Simulation summary

According to r²SCAN, a neutral Y antisite on the Mg site (YMg) (next to 4 Mg and 4 Y) in AgYMg₂ (#216) (32-atom cell, from the pure elements) has a formation enthalpy of 0.96 eV.
At the optB88-vdW level, a neutral Ru vacancy in LaRuIn5 (P4/mmm) (28-atom cell, from the pure elements) (remark: doubtful: it includes the strain energy of another functional's geometry) shows a formation enthalpy of 0.45 eV.
According to r2SCAN-L, a neutral Sn antisite on the Hf site (SnHf) in MoHf₂SnS₈ (#12) (24-atom cell, from the pure elements) (remark: doubtful: it includes the strain energy of another functional's geometry) has a formation enthalpy of 3.89 eV.
According to HSE06+D3(BJ), a neutral Cu antisite on the As site (CuAs) in CuAsSe₂ (#62) (32-atom cell, from the pure elements) (remark: doubtful: it includes the strain energy of another functional's geometry) has a formation enthalpy of 0.96 eV.
According to r²SCAN, a neutral missing Sc atom (VSc) in a sheet of ScTe₃ (32-atom cell, Sc-rich) has a formation enthalpy of 4.66 eV.
According to LDA, a neutral Ca antisite on the Mg site (CaMg) (14-fold site) in Al₄Mg₈Ca (#12) (26-atom cell, from the pure elements) (remark: doubtful: it includes the strain energy of another functional's geometry) has a formation enthalpy of -0.28 eV.
At the BEEF-vdW level, a neutral Co antisite on the Au site (Co(Au)) in AuCo₂V₂ (#127) (30-atom cell, from the pure elements) (remark: doubtful: it includes the strain energy of another functional's geometry) shows a formation enthalpy of -0.07 eV.
According to GGA-PBEsol, a neutral Pb vacancy in a sheet of PbZnTe2 (36-atom cell, from the pure elements) has a formation enthalpy of 2.32 eV.
According to r²SCAN, a neutral Sn antisite on the Si site (SnSi) (site 3 of 6) in Si₃Ge₂Sn (#6) (24-atom cell, from the pure elements) has a formation enthalpy of 0.25 eV.
At the rVV10 level, a neutral Sb interstitial (Sbᵢ) in paraelectric SbSI (#62) (24-atom cell, from the pure elements) shows a formation enthalpy of 2.63 eV.
At the r2SCAN+D3(BJ)-ATM level, a neutral missing Sr atom (VSr) in HgSr₂Ge (#225) (32-atom cell, from the pure elements) (remark: doubtful) shows a formation enthalpy of 2.27 eV.
According to r2SCAN+rVV10, a neutral Rb vacancy in RbPb2Br5 (I4/mcm) (32-atom cell, from the pure elements) has a formation enthalpy of 5.37 eV.
At the optB88-vdW level, a neutral Y interstitial (Yᵢ) in AgYSeTe (#35) (32-atom cell, from the pure elements) (remark: doubtful: it includes the strain energy of another functional's geometry) shows a formation enthalpy of -0.17 eV.
At the HSE level, a neutral missing Ir atom (VIr) (site 1 of 4) in Ir₉Ti₂Sc (#123) (48-atom cell, from the pure elements) (remark: doubtful: it includes the strain energy of another functional's geometry) shows a formation enthalpy of 2.72 eV.
According to r2SCAN+rVV10, a neutral missing B atom (VB) (site 1 of 2) in YBa₂B₂O₆Cl (#11) (48-atom cell, from the pure elements) (remark: doubtful: it includes the strain energy of another functional's geometry) has a formation enthalpy of 9.77 eV.
At the HSE06+D3(BJ) level, a neutral Sn antisite on the Ge site (SnGe) (next to 6 Se) in Sn₂Ge₂S₃Se₅ (#156) (36-atom cell, from the pure elements) (remark: doubtful: it includes the strain energy of another functional's geometry) shows a formation enthalpy of -0.84 eV.